{"compound": "tin antimonide", "space_group": "I4mm", "system": "121Sb Mössbauer parameters", "method": "r2SCAN+rVV10", "antimony isomer shift referenced to InSb [mm/s]": -1.15, "Mössbauer quadrupole coupling of antimony [mm/s]": 3.86, "EFG tensor eigenvalue Vzz for Sb [×10²¹ V/m²]": -8.81, "asymmetry parameter of the electric field gradient at Sb": 0.00}
{"compound": "Li₂TiCl₆", "space_group": "R3̄", "method": "r2SCAN+rVV10", "abs(CQ) for Ti [MHz]": 0.330, "highest ν_NQR(Ti) [MHz]": 0.071, "EFG tensor eigenvalue Vzz for Cl [×10²¹ V/m²]": 7.21, "asymmetry parameter of the electric field gradient at Cl": 0.04, "abs(CQ) for Cl [MHz]": 14.2, "highest ν_NQR(Cl) [MHz]": 7.12}
{"compound": "PbLuF5", "space_group": "C2/c", "method": "DFT-r2SCAN", "mean Bader charge on lead atoms [e]": 1.65, "mean Bader charge on lutetium atoms [e]": 2.37, "mean Bader charge on fluorine atoms [e]": -0.81}
{"compound": "MnCr2IrO8", "space_group": "Cmmm", "method": "r2SCAN+U", "optical dielectric constant (real part, 633 nm)": 5.3, "absorptive part ε2 of the complex permittivity for 633 nm light": 6.3}